Formula	Symmetry	Method	Remark	Result
La3AlO6	Cmc2_1	HSE06	-	heat of formation -3.5 eV/atom
Co2SiSe3	P2_1	r2SCAN+rVV10	-	K_0 132 GPa
ThZr2I6	P6_3/mcm	r2SCAN+rVV10	-	atomic volume 33 Å³ per atom
zircon-type scandium orthophosphate	I4_1/amd	PBE	-	K_0 147 GPa
Sm5CuBi3	Pnma	r2SCAN	4f moments left out; the magnetic order is undecided	maximum local magnetic moment 0.06 μB; net magnetization 0.03 T; abs((N_↑ − N_↓)/(N_↑ + N_↓)) at E_F 23 %; energy of the lowest non-ferromagnetic order relative to the ferromagnetic state 0.0 meV per magnetic atom
Co2CrBr6	Pnnm	r2SCAN+U+rVV10	-	max. AM spin splitting 0.33 eV; average altermagnetic spin splitting 0.108 eV; energy of the lowest non-altermagnetic order relative to the lowest altermagnetic order 10.8 meV per magnetic atom
CsRbHgCl4	Ama2	r2SCAN	-	magnetization M 0.0 μB per atom
GeHF3	R3m	rev-vdW-DF2	-	calculated density 2.85 g/cm^3; energy above the convex hull of competing phases 99 meV/atom
Al3CrO6	P-1	r2SCAN+U	-	heat of formation -3.1 eV/atom
NaZrIrSn	F-43m	r2SCAN	-	atomic volume 18 Å³ per atom
Sr3Pt17Au5	R-3m	r2SCAN	-	magnetization M 0.0 μB per atom
C2NS2Br3	P2_1/m	r2SCAN+D4	-	calculated direct band gap 0.99 eV
barium nitride hydride	R-3m	r2SCANh	-	heat of formation -0.7 eV/atom
SmZn4	C2/m	PBE	-	K_0 72 GPa
Cs2Li2TiSe4	P4_2/mcm	r2SCAN+rVV10	-	calculated band gap 2.1 eV
Lu2BiO2	I4/mmm	r2SCAN	-	atomic volume 19 Å³ per atom